Task: estimate the rev-vdW-DF2 result for atomic hydrogen adsorbed as a layer on Si/Ti-terminated Ti<sub>5</sub>Si<sub>3</sub>(0001) (1.44 nm² cell).
Answer: mean Bader charge per adsorbate (23.6 per nm²) -0.57 e